Compound & Symmetry & Functional & Result \\
\hline
KScO₂ & R-3m & DFT (PBEsol) & magnetic moment 0.00 μB per atom \\
Ga₃Al₄SbAs₆ & R3 & HSE06 hybrid DFT & magnetic moment 0.00 μB per atom \\
LiLu₂CuSe₄ & R3m & r2SCAN+rVV10 & volume 22.0 Å³ per atom \\
PbMg3Be8Te12 & P1 & HSEsol & magnetic moment 0.00 μB per atom \\